Within r2SCAN, PdPtSi [P-62m] is found to have a magnetization M of 0.00 μB per atom.
Within r²SCAN+rVV10, Fe1 Sn1 W1 [F-43m] is found to have a magnetization M of 0.00 μB per atom.
CaHgIn [P63/mmc] was studied in r2SCAN, where its magnetization M equals 0.00 μB per atom.
TlFeO2 [I-42d] was studied in HSE06, where its magnetization M equals 0.00 μB per atom.
As2 K2 W1 [Ibam] was studied in r2SCAN, where its magnetization M equals 0.00 μB per atom.
Within r²SCAN+rVV10, Al1 Te2 Tl1 [Immm] is found to have a magnetization M of 0.00 μB per atom.
Within r2SCAN, Au1 Nd1 Pd2 [P4/mmm] (remark: 4f moments left out) is found to have a magnetization M of 0.00 μB per atom.
Al1 P3 Si1 [Pnma] was studied in r2SCAN, where its magnetization M equals 0.00 μB per atom.
Within r2SCAN, Mn2HfAl [Fm-3m] is found to have a magnetization M of 1.35 μB per atom.
Within r²SCAN+U, Ba4 Fe1 O5 [Immm] is found to have a magnetization M of 0.00 μB per atom.
Rb2AgInI6 [P21/c] was studied in r²SCAN+rVV10, where its magnetization M equals 0.00 μB per atom.
Bi3 Fe4 La1 O12 [Pm] was studied in r²SCAN+U, where its magnetization M equals 0.00 μB per atom.
Within r²SCAN+rVV10, Cu1 Ga1 Hg2 Te4 [I-42m] is found to have a magnetization M of 0.00 μB per atom.
O5 Pa1 Ta1 [C2/c] was studied in r2SCAN, where its magnetization M equals 0.00 μB per atom.
Within r²SCAN+rVV10, Br6 Rb2 Tc1 [Fm-3m] is found to have a magnetization M of 0.00 μB per atom.
As1 Cr1 Te3 [R3m] was studied in r²SCAN+rVV10, where its magnetization M equals 0.00 μB per atom.
Within PBEsol, SrIr3Ga2 [P6/mmm] is found to have a magnetization M of 0.00 μB per atom.
Ba2 Ce1 Nb1 O6 [C2/m] was studied in r2SCAN, where its magnetization M equals 0.10 μB per atom.
NaBi(BO3)2 [R-3] was studied in r2SCAN, where its magnetization M equals 0.00 μB per atom.
As1 Se1 Ti1 [Immm] was studied in r²SCAN+rVV10, where its magnetization M equals 0.00 μB per atom.
Li4 S5 Sb2 [C2/m] was studied in r2SCAN, where its magnetization M equals 0.00 μB per atom.
Within r²SCAN+rVV10, Be1 F3 Tl1 [P2_1/m] is found to have a magnetization M of 0.00 μB per atom.
Fe2 K1 Se3 [Cmcm] was studied in r2SCAN, where its magnetization M equals 0.00 μB per atom.
Within PBE, B2 CeTe is found to have a magnetization M of 0.90 μB per atom.